- BAl2N3 [Cmc21]: DFT (r2SCAN) shear modulus (Hill average) 168.8 GPa, Young's modulus (Hill average) 415.0 GPa, Poisson's ratio (Hill average) 0.229, Vickers hardness (empirical estimate) 25.49 GPa, longitudinal speed of sound in a polycrystal 11.90 km/s
- hafnium tin nitride Hf2SnN [R3m]: hybrid DFT (HSE06) density of states within about 0.2 eV of the Fermi level 0.299 states/eV per atom, mean Fermi velocity 7.691 10⁵ m/s
- Sr2MnO4 [I4/mmm]: DFT (r2SCAN) (remark: not the ground state) largest spin moment on one atom 2.565 μB; vs experiment: ordered moment = 2.42 μB (K2NiF4 type, for Mn, along c, neutron diffraction)
- Zr6Cr3Ir2Pt intermetallic [Cmmm]: DFT (r2SCAN) density of states within about 0.4 eV of the Fermi level 0.653 states/eV per atom, spin polarisation near the Fermi level -44.60 %, largest spin moment on one atom 2.038 μB
- MgZn4Se3Te2 [R3m]: DFT (PBEsol) lowest optical phonon at the zone centre (negative if imaginary) 25.61 cm⁻¹
- ScMoFe4 intermetallic [F-43m]: DFT (PBEsol) formation energy -0.1 eV/atom
- CaGeTeSe [P2/m]: PET-MAD-S 1.6 (machine-learned potential) volume 27 Å³/atom
- lanthanum rhodium zinc boride LaRh2Zn2B [P4/mmm]: DFT (r2SCAN) phonon-limited resistivity at 300 K 21 μΩ cm
- Ta2Mo2CN [P-3m1]: DFT (r2SCAN) formation energy -0.4 eV/atom
- HfTiTaSn intermetallic [P4mm]: r2SCAN+SOC density of states within about 0.2 eV of the Fermi level 0.615 states/eV per atom, mean Fermi velocity 3.968 10⁵ m/s
- calcium magnesium sulfide CaMgS2 [Cmcm]: DFT (LDA) volume 21 Å³/atom
- Ga4TeS3H4 [P1]: PBEsol+D3(BJ) (remark: doubtful: it relaxed to a cell whose proportions differ from the given one's by over 8%) volume 18 Å³/atom